Simulation summary

[r2SCAN meta-GGA] amorphous In-Ga oxide (In:Ga = 1:2), nearest metal to an H on metal at an O vacancy holding one H (charge +1) (remark: such values missed their lab check; a learned potential made the glass; some sites aren't minima in HSE06; some sites include a lasting rearrangement of the glass): absolute ⁷¹Ga C_Q (mean of 21 sites where that metal is Ga) = 22.5 MHz, min abs(C_Q) of ⁷¹Ga for 21 sites with Ga as that atom = 6.1 MHz, max abs(C_Q) of ⁷¹Ga for 21 sites with Ga as that atom = 45.6 MHz, ⁷¹Ga NMR C_Q magnitude spread (1σ, 21 sites where that atom is Ga) = 10.3 MHz, ⁷¹Ga mean absolute C_Q over 13 sites bonded to 3 O and 1 H = 22.4 MHz, ⁷¹Ga mean absolute C_Q over 8 sites bonded to 4 O and 1 H = 22.7 MHz
[r2SCAN meta-GGA] amorphous In-Ga-Zn oxide (In:Ga:Zn = 1:3:2), metal with a share of the trapped electrons at an O vacancy (charge 0) (remark: such values missed their lab check; a learned potential made the glass; some sites include a lasting rearrangement of the glass): max abs(C_Q) of ⁷¹Ga for 35 sites with Ga as that atom = 30.0 MHz, ⁷¹Ga NMR C_Q magnitude spread (1σ, 35 sites where that atom is Ga) = 6.2 MHz, ⁷¹Ga mean absolute C_Q over 32 sites bonded to 3 O = 19.0 MHz, ⁷¹Ga mean absolute C_Q over 3 sites bonded to 4 O = 14.2 MHz
[HSE06 on r2SCAN geometries] amorphous phase of In-Ga-Zn-O with 3:1:2 cation stoichiometry, nearest metal to an H on metal at an O vacancy holding one H (charge -1; with two electrons trapped on metals) (remark: such values missed their lab check; a learned potential made the glass; most sites may ionize in a larger cell; most sites are probably less stable than at charge +1): max abs(C_Q) of ⁷¹Ga for 4 sites with Ga as that atom = 27.8 MHz, ⁷¹Ga NMR C_Q magnitude spread (1σ, 4 sites where that atom is Ga) = 2.8 MHz
[HSE06 on r2SCAN geometries] amorphous In-Ga oxide (In:Ga = 2:1), metal with a share of the trapped electrons at an O vacancy (charge 0) (remark: such values missed their lab check; a learned potential made the glass; some sites may ionize in a larger cell; some sites aren't minima in HSE06; some sites include a lasting rearrangement of the glass): absolute ⁷¹Ga C_Q (mean of 16 sites where that metal is Ga) = 17.0 MHz, min abs(C_Q) of ⁷¹Ga for 16 sites with Ga as that atom = 9.3 MHz, max abs(C_Q) of ⁷¹Ga for 16 sites with Ga as that atom = 31.0 MHz, ⁷¹Ga NMR C_Q magnitude spread (1σ, 16 sites where that atom is Ga) = 5.8 MHz, ⁷¹Ga mean absolute C_Q over 12 sites bonded to 3 O = 16.1 MHz, ⁷¹Ga mean absolute C_Q over 4 sites bonded to 4 O = 19.9 MHz
[LAK on r2SCAN geometries] amorphous Ga2O3, metal with a share of the trapped electrons at an O vacancy (charge 0) (remark: such values missed their lab check; a learned potential made the glass; some sites include a lasting rearrangement of the glass): absolute ⁷¹Ga C_Q (mean of 62 sites where that metal is Ga) = 23.1 MHz, min abs(C_Q) of ⁷¹Ga for 62 sites with Ga as that atom = 5.1 MHz, max abs(C_Q) of ⁷¹Ga for 62 sites with Ga as that atom = 36.4 MHz, ⁷¹Ga NMR C_Q magnitude spread (1σ, 62 sites where that atom is Ga) = 6.6 MHz, ⁷¹Ga mean absolute C_Q over 41 sites bonded to 3 O = 24.7 MHz, ⁷¹Ga mean absolute C_Q over 19 sites bonded to 4 O = 21.0 MHz